Simulation summary

When LuSbO4 [C2/m, No. 12] is calculated with PBEsol, the bulk modulus is 141 GPa.
When Pd7Al [Fm-3m, No. 225] is calculated with HSE06 (remark: doubtful: it includes the strain energy of another functional's geometry), the energy of formation is -0.41 eV per atom.
We ran HSE06 on ordered NbGe0.75Sn0.25 [Pm, No. 6] and found that its energy of formation is -0.01 eV per atom.
When HfZrS4 [P2/m] (-1.6% biaxial strain in the (001) plane) is calculated with TASK, the calculated smallest direct gap is 1.706 eV.
When Pt2AgGa2 [P-3m1, No. 164] is calculated with HSE06 (remark: without LO-TO splitting), the top optical phonon is 207 cm⁻¹.
When In4PAsSb2 [I-4] is calculated with PBEsol (remark: without LO-TO splitting), the top optical phonon is 298 cm⁻¹.
When Rb2PtSe2 [Immm, No. 71] (under biaxial strain of +3.6% in the (100) plane) is calculated with WC, the calculated band gap is 0.89 eV.
When MgGeTe2 [P6_3mc, No. 186] is calculated with LDA, the volume is 30.3 Å³ per atom.
We ran r2SCAN+D4 on InGa6P7 [R3m, No. 160] (remark: doubtful: it includes the strain energy of another functional's geometry) and found that its energy of formation is -0.48 eV per atom.
When LaNi4Ge [Cmmm, No. 65] is calculated with PET-OMat-S (machine-learned potential), the energy of formation is -0.46 eV per atom.
In experiments on ZrZn2 (Fd-3m), the formation enthalpy is -148 kJ/mol (298 K). We ran PET-OMAD-S (machine-learned potential) on ZrZn2 [P6_3/mmc, No. 194] and found that its energy of formation is -0.26 eV per atom.
We ran HISS on ordered HfGeSe0.5S0.5 [P4mm, No. 99] and found that its volume is 17.9 Å³ per atom.